ZrO$_2$ with the monoclinic P21/c structure, Y acceptors on 6.25% of the cation sublattice, O-site vacancies (1.56%) providing charge compensation, on a (111) polar-phase template at +1% epitaxial strain, in its own energetically favored orientation, one Zr$_{30}$Y$_2$O$_{63}$ quasirandom configuration
functional: r²SCAN+rVV10
density: 6.007 g/cm³
effective polar phonon frequency: 339 cm-1